Ba1 Cd2 Sb2 [P-3m1, trigonal], fixed BaCd2As2 cell
functional: r²SCAN
bulk modulus: 81 GPa